First-principles data

According to HSE06 on r²SCAN+rVV10 geometries, a 180°-twisted HfSe2 bilayer with AbC AcB stacking (under 1 GPa of vertical compressive stress, atomic planes lettered upward, capitals mark anions) (remark: not checked against measurements) has a calculated electronic band gap of 1.22 eV.
At the LDA level, a 4-layer MoSe2 nanosheet in an AbA-BcB-CaC-BcB arrangement (stacking listed bottom to top, anions in uppercase) (remark: not checked against measurements) shows a calculated electronic band gap of 0.84 eV.
According to LDA, wurtzite AlN co-doped with Ca (8.33% of cation sites) and Ti (8.33% of cation sites) ((0001) film, ε_xx = ε_yy = -2%, single SQS cell (Al40Ca4Ti4N48)) (remark: the same calculation in HSE06 missed its lab check) has a calculated electronic band gap (counting any defect levels) of 1.70 eV.
At the HSE06 level, wurtzite AlN co-doped with Ca (16.7% of cation sites) and V (8.33% of cation sites) (cell and ions relaxed to zero stress, single Al36Ca8V4N48 SQS cell) (remark: this method missed its lab check) shows a calculated electronic band gap (counting any defect levels) of 1.88 eV.
According to HSE06 on r²SCAN+rVV10 geometries, the polar Pca2₁ phase of ZrO2 with 6.25 cat.% Y and 6.25 cat.% Nb (σ = 0, Zr28Y2Nb2O64 SQS (one configuration), lowest path found for P reversal of 32 f.u., no constraint on the path) has a calculated electronic band gap (at the transition state) of 4.86 eV.
At the HSE06 on r²SCAN+rVV10 geometries level, SrHfO3 perovskite with 1 Ca on Hf sites and 1 oxygen vacancy per 8 f.u. (minimum-energy configuration among those examined, symmetry P1, at zero applied stress) (remark: not checked against measurements) shows a calculated electronic band gap of 4.16 eV.
According to r²SCAN+rVV10, wurtzite GaN alloyed with In at 50% of the cation sites (cell and ions relaxed to zero stress, single Ga24In24N48 SQS cell) (remark: the same calculation in HSE06 missed its lab check) has a calculated electronic band gap (counting any defect levels) of 0.90 eV.
According to PBEsol, polar orthorhombic (Pca21) HfO2 with Si on 6.25% of the cation sites and uncompensated vacancies on 3.12% of the O sites (stress-free, one quasi-random Hf30Si2O62 cell) (remark: not checked against measurements) has a calculated electronic band gap (counting any defect levels) of 1.23 eV.
According to r2SCAN, P21/c HfO2 (in-plane cell vectors of the polar phase's (011) plane scaled by +2% biaxial strain, own orientation of lowest energy) (remark: not checked against measurements) has a calculated electronic band gap of 4.73 eV.
According to HSE06 on r²SCAN+rVV10 geometries, t-HfO2 (P42/nmc) with 9.38% N on the anion sites and 4.69% compensating O vacancies (per O site) (fully relaxed Hf32O55N6 supercell) (remark: not checked against measurements) has a calculated electronic band gap (counting any defect levels) of 4.83 eV.
At the rev-vdW-DF2 level, a 4-layer stack of BN in Ab Ca Bc Cb stacking (stacking listed bottom to top, anions in uppercase) (remark: not checked against measurements) shows a calculated electronic band gap of 4.18 eV.
At the r²SCAN+rVV10 level, tetragonal (P42/nmc) HfO2 co-doped with Gd on 6.25% and Ti on 3.12% of the cation sites, with compensating vacancies on 1.56% of the O sites (cell and ions relaxed to zero stress, single Hf29Gd2TiO63 SQS cell) (remark: not checked against measurements; 4f levels left out) shows a calculated electronic band gap (counting any defect levels) of 4.09 eV.
At the LDA level, wurtzite GaN with Er on 8.33% of the cation sites (stress-free, one quasi-random Ga44Er4N48 cell) (remark: the same calculation in HSE06 missed its lab check; 4f levels left out) shows a calculated electronic band gap (counting any defect levels) of 2.15 eV.
According to r²SCAN+rVV10, layered hexagonal ZnO doped with 16.7 cat% Be, held flat (cell and ions relaxed to zero stress, single Zn40Be8O48 SQS cell) (remark: the same calculation in HSE06 missed its lab check) has a calculated electronic band gap (counting any defect levels) of 1.91 eV.
According to HSE06, ZrO2:La (18.8 cat%) in the monoclinic P21/c phase with compensating V_O on 4.69% of sites (cell and ions relaxed to zero stress, single Zr26La6O61 SQS cell) (remark: not checked against measurements) has a calculated electronic band gap (counting any defect levels) of 5.31 eV.
At the DD-PBE0 on r²SCAN+rVV10 geometries level, anatase TiO2 with 1 Ta for Ti and 1 N for O in 16 formula units (lowest arrangement found, stress-free, space group Pm) (remark: not checked against measurements) shows a calculated electronic band gap of 2.99 eV.